Calculated properties

Crystal  Symmetry  Theory  Remark  Result
CuZr$_{2}$Si  #119  r2SCAN  the magnetic order is undecided  largest atomic magnetic moment 0.23 μ_B; μ_0M_s 0.00 T; magnitude of the spin polarisation P at the Fermi energy 0.00 %; lowest energy among non-FM spin configurations, referenced to FM -1 meV per magnetic atom
ScNiCaO$_{4}$  #14  r2SCAN+U  the magnetic order is undecided  largest atomic magnetic moment 1.61 μ_B; μ_0M_s 0.00 T; lowest energy among non-FM spin configurations, referenced to FM 0.0 meV per magnetic atom
Fe$_{2}$SeS$_{2}$  #1  r2SCAN+rVV10  -  largest atomic magnetic moment 3.12 μ_B; μ_0M_s 0.00 T; lowest energy among non-FM spin configurations, referenced to FM -109 meV per magnetic atom
TiCr2Ir3  P2/c  r2SCAN  -  largest atomic magnetic moment 2.67 μ_B; μ_0M_s 0.00 T; magnitude of the spin polarisation P at the Fermi energy 0.00 %; lowest energy among non-FM spin configurations, referenced to FM -237 meV per magnetic atom
TiCu$_{3}$O$_{4}$  #12  r2SCAN+U  -  largest atomic magnetic moment 0.68 μ_B; μ_0M_s 0.00 T; lowest energy among non-FM spin configurations, referenced to FM -2 meV per magnetic atom
MnFeCo  Cmcm  r2SCAN  -  largest atomic magnetic moment 3.42 μ_B; μ_0M_s 2.53 T; magnitude of the spin polarisation P at the Fermi energy 58 %; lowest energy among non-FM spin configurations, referenced to FM 24 meV per magnetic atom
V$_{2}$SiO$_{4}$  #62  r2SCAN  the magnetic order is undecided  largest atomic magnetic moment 2.24 μ_B; μ_0M_s 0.00 T; lowest energy among non-FM spin configurations, referenced to FM -92 meV per magnetic atom
RuTi$_{2}$O  #12  r2SCAN  -  largest atomic magnetic moment 0.36 μ_B; μ_0M_s 0.00 T; magnitude of the spin polarisation P at the Fermi energy 0.00 %; lowest energy among non-FM spin configurations, referenced to FM -6 meV per magnetic atom